According to ωB97X-D3(BJ), gaseous Ta(CH3O)Cl4 has a dipole moment μ of 4.21 D. According to PBE0-D3(BJ), gaseous PCl2(hmds) (hmds: bis(trimethylsilyl)amido) has an electric dipole moment of 3.60 D, a HOMO energy, E_HOMO of -7.17 eV, a calculated HOMO-LUMO separation of 6.50 eV, a ZPE of 614.5 kJ/mol, a standard-state entropy at 298 K of 595 J/(mol K) and an ω of the strongest IR band (harmonic) of 986 cm-1.